At the transition-state theory on PBE0-D3(BJ) on r²SCAN+rVV10 geometries level, one CO2 molecule in amorphous SiO2 of low density (remark: not checked against measurements; the glass is a bond-switching model; uncertain by an order of magnitude or more; a real film may be far more permeable; in some cells what the saddle joins is unconfirmed, or a lower path may be missing, or the top is approximate, as no saddle converged, or one of the path's saddles is unconfirmed, so the barrier may be too low) shows a log10 of the permeability coefficient in mol/(m·s·Pa) at infinite dilution and 200 °C, median over 5 simulation cells of -13.2, a log10 of the permeability coefficient in mol/(m·s·Pa) at infinite dilution and 400 °C, median over 5 simulation cells of -13.6 and a log10 of the permeability coefficient in mol/(m·s·Pa) at infinite dilution and 900 °C, median over 5 simulation cells of -13.9.

According to HSE06, a N–N defect pair (N_i–N_i) in 4H-SiC (4H polytype, charge -1, spin 1/2, about C1 symmetry, nucleus: Si with 4 C at 1.90 to 1.99 Å and 1 N at 1.97 Å, 1.97 Å from the atom with the most spin) (remark: this charge is never the stable one) has a Voronoi atomic spin population ρ of 0.010 electrons, a site-projected net spin of s character (PAW sphere) of -0.002 electrons and a d-projected spin magnetization within the atom's PAW sphere of 0.010 electrons.

According to r²SCAN-D4/SMD//B3LYP-D4, the aqueous oxidation of the Ge-Ge bond of GeF3-GeH3 (a cluster model of germanium) by H2O2 (3 further explicit waters, etchant at 1 mol/L, multistep oxidation) (remark: this method missed its lab check; B3LYP-D4 and ωB97M-V disagree, so the saddle may be misplaced; ωB97M-V's barriers for Ge and SiGe are far above those from measured etch rates) has a ΔG‡(25 °C, largest rise from reactants or any earlier minimum) of 57.4 kJ/mol and a decadic logarithm of the Eyring–Polanyi rate per bond in s⁻¹ at 25 °C with etchant at 1 mol dm⁻³ of 2.7.

At the CCSD(T)//ωB97X-D3(BJ) level, gaseous SiMe2(nPr) (name: dimethyl(propyl)silicon) (remark: not checked against measurements) shows a VIE of 7.11 eV, an IE_ad of 6.07 eV, a vertical electron affinity EA_v of 0.34 eV and a VDE (anion) of 1.51 eV.

At the r²SCAN with a full core hole level, an O atom (neighbours Zn at 2.02 Å (which has 4 O), Zn at 2.04 Å (4 O), In at 2.13 Å (5 O), In at 2.57 Å (6 O), In at 2.62 Å (5 O); 1.77 Å from the defect) at an O vacancy (charge +2; the missing O was bonded to 3 In and 1 Zn; nearest metals In at 2.0 Å, In at 2.2 Å, In at 2.6 Å, Zn at 2.8 Å and Zn at 2.9 Å) in amorphous In-Zn mixed oxide with a molar In-to-Zn ratio of 1:3 (remark: such values missed their lab check; a learned potential made the glass; includes a lasting rearrangement of the glass) shows an O K-edge XAS onset shift vs. the same atom in the defect-free structure of -0.75 eV and a defect-induced shift of the same atom's O K-edge absorption centroid of -0.10 eV.

According to a mean-field microkinetic model on optB88-vdW//rev-vdW-DF2 (worse than guessing on published processes), thermal-mode ALD of TaSi2, step 1 Ta(CH3)3Cl2, step 2 SiCl4, step 3 H2, on the Si-terminated TaSi2(10-12) growth surface (doses: 10 Pa for 2 s then 100 Pa for 10 s then 100 Pa for 10 s, with 5 s purges) (remark: this model missed its lab check; the model has no sink for the precursor's carbon, so any that stays limits growth; saturation is unsure, as dense layers rebuild the surface; no growth of TaSi2, with solid TaC favoured; that may be false, as this functional puts deposition too far uphill; not yet steady) has a net Si loading per cycle at T = 100 °C of -0.0067 atoms/nm², a net Ta loading per cycle at T = 100 °C of 0.00 atoms/nm², a net Si loading per cycle at T = 200 °C of -0.030 atoms/nm² and a net Ta loading per cycle at T = 200 °C of 0.00 atoms/nm².

At the r²SCAN+rVV10 level, originally adsorbate-free diamond(100) with rows of non-buckled dimers in 2×1 order, with 1.0 O nm⁻² added by adsorption (surface area of 1.01 nm² per cell) (remark: r2SCAN+rVV10's magnetism here may be an artefact) shows an average Bader charge on added O atoms coordinated to 2 C of -0.89 e and a mean O-C bond length for added O bonded to 2 C of 1.427 angstrom.

According to RPBE//rev-vdW-DF2, BCl2* → BCl* + Cl* on Ir(111) has an activation barrier relative to the adsorbed reactant of 0.08 eV.

According to ωB97M-V/C-PCM//B3LYP-D4, HF2⁻-mediated Ti–O bond cleavage in the Ti(OH)3-OSi(OH)3 cluster model of titanium silicate in aqueous solution (plus 3 explicit H2O, etchant conc. 1 M, route beginning with attachment of the incoming group to the metal) (remark: this method missed its lab check; includes the metal's uptake of water; the metal may hold too few waters; forms with a further bridge, which can be much lower, were left out) has a G_rel of the reactant complex (RC) at 25 °C, with the infinitely separated reactants set to zero of -9.6 kJ/mol, an activation free energy from the separated reactants to the first transition state (Ti–F bond formation) at 25 °C of 0.5 kJ/mol, a ΔG of the first intermediate (bond unbroken, new non-aqua ligand on the metal) vs. separated reactants at 25 °C of -31.3 kJ/mol, a Gibbs free energy change ΔG on going from the separated reactants to the second TS (Ti–F bond formation) at 25 °C of -17.7 kJ/mol, a second-intermediate free energy referenced to the free reactants (bond not yet broken, entering group other than water bonded to the metal, 25 °C) of -72.3 kJ/mol and a free energy at 25 °C of the third activated complex (2 hydrogen transfers) with the separated reactants taken as zero of -19.3 kJ/mol.

At the ωB97M-V//ωB97X-D3(BJ) level, the gas-phase dissociation TiF4(SMe2) → TiF3(SMe2) + F (remark: not checked against measurements) shows a bond dissociation energy D_0 of 5.27 eV.

According to RPBE-D3//r²SCAN+rVV10, adsorbed HI on clean anatase-TiO2(101) (coverage 0.86 per nm², reacted: split into I (on Ti) and H (on O), 1 I-H bond opened) (remark: not checked against measurements; other products may be lower) has a reaction energy for chemisorption from the gas, with reaction at the surface (negative = exothermic) of -0.90 eV.

According to a collision-limit estimate on r²SCAN-D4//PBE0-D3(BJ), the gas-phase reaction Cu(dmap) → Cu + dmap (dmap: 1-dimethylamino-2-propoxo) (remark: not checked against measurements) has a log10 of the upper limit to the high-pressure-limit rate constant (s⁻¹) at 200 °C of -13.6, a log10 of the upper limit to the high-pressure-limit rate constant (s⁻¹) at 300 °C of -8.2 and a log10 of the upper limit to the high-pressure-limit rate constant (s⁻¹) at 400 °C of -4.5.

At the transition-state theory on HSE06-D3(BJ)//r²SCAN+rVV10 level, tetrakis(ethylmethylamido)hafnium adsorbed on a full inhibitor layer of acetic acid (bound by AcOH + OH* → C2H3O2* + H2O; 6.7 per nm²), less one molecule per cell, on amorphous HfO2 with 6.7 OH per nm² (1.19 nm² cell, gas at 10 Pa) (remark: not checked against measurements; crowded by its periodic images; one patch of a glass that a learned potential made; with estimated vibrations) shows a log10(θ) at adsorption-desorption equilibrium for the intact molecule, 250 °C, reactions ignored of -11.8.

According to HSE06, a Si dangling bond (backed by three N) near the interface of SiO2 on Si3N4 (2.0 Å into the amorphous Si3N4 from interface 1) (remark: one site in one model; this method missed its lab check) has a (+1/0) charge transition level above the VBM of amorphous Si3N4 of 1.11 eV and a (0/-1) charge transition level above the VBM of amorphous Si3N4 of 2.78 eV.

According to r2SCAN, the bcc Mo(110) / 7.5 Cl atoms per nm² / CsCl-type NiAl(110) junction (lower crystal first, 9:6 ratio of surface cells, max. strain 2.5%, 16° between close-packed directions of adjacent crystals) (remark: an idealized interface) has an average QTAIM (Bader) charge of the interlayer Cl atoms of -0.67 e, a minimum Cl-Al distance of 2.76 angstrom, a minimum Cl-Ni distance of 2.26 angstrom and a minimum Cl-Mo distance of 2.42 angstrom.

At the optB88-vdW//rev-vdW-DF2 level, CH3CHCH adsorbed on the Si-terminated CoSi2(111) surface (remark: the same calculation in rev-vdW-DF2 missed its lab check) shows an E_form using CH4 gas and H2 gas as references of 2.24 eV.

According to r²SCAN + SOC, η-AuSn4 (Ccce, #68) (r2SCAN-relaxed structure, c < a < b) has a ⟨v_F⟩ of 8.46 ×10⁵ m/s.

At the PBEsol level, wurtzite GaN containing 41.7 at.% scandium relative to total cations ((0001) growth plane, 0% biaxial strain, disorder represented by a single quasi-random Ga28Sc20N48 supercell) (remark: not checked against measurements) shows a unit-cell edge length a of 3.331 angstrom and a cell length c of 5.180 angstrom.

According to PBE0-D3(BJ)/SMD//B3LYP-D4, the aqueous cleavage of the Si-C bond of Si(OH)3-CH2SiH3 (a cluster model of SiC or SiCO) by HF (3 further explicit waters, etchant at 1 mol/L, dissociative path) (remark: this method missed its lab check; in ωB97M-V/SMD it lies below a neighboring minimum, so is no barrier from that side) has a relative free energy of TS2 at 25 °C (Si-C cleavage and H transfer, separated reactants taken as zero) of 146.9 kJ/mol.

At the HSE06 (relaxed in HSE06) level, the molecular H2 interstitial defect in amorphous InGaO (In/Ga = 2/1) (ε_F at the CBM, chemical potential taken from H2 gas) (remark: a learned potential made the glass; not checked against measurements) shows a standard deviation of the formation energy of intact H2 over void-adjacent sites in charge state 0 of 0.11 eV.

At the ωB97M-V//ωB97X-D3(BJ) level, gaseous SbEt3 (name: triethylantimony) (remark: not checked against measurements) shows a VIE of 8.02 eV and an IE_ad of 7.55 eV.

At the BEEF-vdW on rescaled rev-vdW-DF2 geometries level, outward O diffusion at Pt(111) (areal density 2.1 O atoms/nm², from the strongest binding site no more than 2.15 Å below the surface to the strongest one on it) shows an overall activation barrier E_a (not ZPE-corrected) of 0.65 eV.

According to r2SCAN, an O atom (bonded to 2 In and 1 Zn at 1.88 to 2.20 Å) in amorphous In-Zn mixed oxide with a molar In-to-Zn ratio of 2:1 (pristine structure from quench run 1) (remark: such values missed their lab check; a learned potential made the glass) has a ¹⁷O NMR quadrupolar coupling parameter C_Q of 5.00 MHz and an electric field gradient asymmetry parameter of 0.66.

At the HSE06 (partly with r²SCAN force constants) + T-matrix and Boltzmann transport level, a C-on-O substitution (CO) in beta-Ga2O3 (three-coordinate oxygen site adjoining two Ga-centered tetrahedra, defect charge +4, carbon displaced on relaxation, akin to a vacancy-interstitial complex, scattering by free carriers excluded, 1 × 10^20 defects per cm³, averaged over crystal directions) (remark: the same calculation in r2SCAN missed its lab check on dopants that give free carriers; the defect's scattering is probably a little low; rough, as an atom is too loosely held to be harmonic) shows a thermal conductivity (lattice part, 200 K) of 9.63 W/(m·K), a thermal conductivity (lattice part, 400 K) of 6.58 W/(m·K) and a thermal conductivity (lattice part, 600 K) of 5.08 W/(m·K).